First-principles data

1. CePd₂Zn₃ in #191: DFT-LDA N(E) within ~0.4 eV of EF 1.929 states/eV per atom, near-EF spin polarization 37.90 %, highest spin moment of any atom 0.549 μB
2. AlCr₂Fe in #216: BLYP (remark: doubtful) N(E) within ~0.4 eV of EF 0.922 states/eV per atom, near-EF spin polarization -53.20 %, highest spin moment of any atom 1.147 μB
3. AlPt₂Y in #166: SevenNet-l3i5 (machine-learned potential) K0 114 GPa
4. Bi₂GaHf₆ in #189: OFR2 N(E) within ~0.4 eV of EF 0.392 states/eV per atom